- Rh3Sn (P63/mmc), (10-10) surface, 14.5 Å film: LDA (remark: doubtful: it includes the strain energy of another functional's geometry) surface formation energy 1.71 J/m^2
- intermetallic Ca2Cu2Ga (100) (C2/c), 13.7 Å thick: HSE06 (remark: doubtful: it includes the strain energy of another functional's geometry) surface formation energy 0.70 J/m^2
- Ge2C (110) (I4_1/amd), 7.4 Å thick: MACE-MPA-0 (machine-learned potential) surface formation energy 1.35 J/m^2
- intermetallic BaMgBi2 (100) (P4/nmm), 4.7 Å thick: HSE06 theoretical band gap 0.68 eV
- intermetallic Mo2Zn9Al3 (P-3m1), neutral antisite zinc on the molybdenum sublattice (ZnMo), 42-site supercell: r2SCAN+D3(BJ) (remark: doubtful: the average over energy may be far from the value at the Fermi level itself, and can even change the other way) density of states within about 0.4 eV of the Fermi energy 0.245 states/eV per atom
- AuAl (Pnma): HSE06 density of states within about 0.4 eV of the Fermi energy 0.203 states/eV per atom
- intermetallic Mg3Y3Rh2Zn (P-62m): r2SCAN density of states within about 0.2 eV of the Fermi energy 0.592 states/eV per atom
- Mo2S2SeTe, substitutional arsenic impurity at the sulfur site (AsS) (site 2 of 2) in a sheet, As doping level: 25%: rev-vdW-DF2 (remark: doubtful) electron work function 5.28 eV